DFT results

| Formula | Symmetry | System | Method | Mean atomic volume [Å^3/atom] |
|---|---|---|---|---|
| Sc$_2$GeO$_4$ | Fd$\bar{3}$m, No. 227 | external pressure of 8 GPa | HSE06 | 12.5 |
| KNa2YCl6 | R3 | +1.5% biaxial strain in the (0001) plane | HSE06 | 29.3 |
| In$_3$Ru | P4$_2$/mnm, No. 136 | - | HSE06 | 22.3 |
| Ag2CdSnTeS2Se | Cm | +1.2% uniaxial strain along [010] | r²SCAN | 27.6 |